Computed values

Q: What does r²SCAN give for SnLa₂Sr (P4/mmm, No. 123)?
A: The volume is 34 Å³ per atom.

Task: estimate the optB86b-vdW result for ScYSe₄ (P4mm, No. 99).
Answer: volume 21 Å³ per atom

Q: What does r²SCAN give for CdBe(SCN)4 (C2)?
A: The volume is 29 Å³ per atom.

Q: What does r2SCAN+rVV10 give for PdSeBr2 (P-1)?
A: The volume is 25 Å³ per atom.

Q: What does r2SCAN+rVV10 give for YbIn2Se4 (Cccm)?
A: The volume is 27 Å³ per atom.

Q: What does r²SCAN give for Ta₃TiS₈ (P3̄m1, No. 164)?
A: The volume is 20 Å³ per atom.

Q: What does r²SCAN give for Ir₃ReB₂ (I4/mmm, No. 139)?
A: The volume is 12 Å³ per atom.

Task: estimate the GGA-PBE result for RhAsO (P2₁3, No. 198).
Answer: volume 14 Å³ per atom

Task: estimate the r2SCAN+rVV10 result for In₆Pb₃Sr₂Te₅ (P4/mmm, No. 123).
Answer: volume 32 Å³ per atom

Task: estimate the DFT-LDA result for Ir₂Mo₃Ti₃ (R32, No. 155).
Answer: volume 15 Å³ per atom

Q: What does r²SCAN give for Sr₂GeC₃H₂ (P3̄m1, No. 164)?
A: The volume is 17 Å³ per atom.

Task: estimate the r²SCAN result for Ac₂YbS₄ (I4̄2d, No. 122).
Answer: volume 25 Å³ per atom